{"compound": "Al5InAs5Sb", "space_group": "Cm", "system": "V_As⁰ defect (site 2 of 5), periodic cell with 36 atoms", "method": "TASK", "remark": "doubtful", "net spin moment of the cell [μB]": 0.500, "largest spin moment on one atom [μB]": 0.056}
{"compound": "Pb3CdS2Se2", "space_group": "R-3m", "system": "(10-10) surface, 6.0 Å film", "method": "r2SCAN", "ionization energy [eV]": 4.95}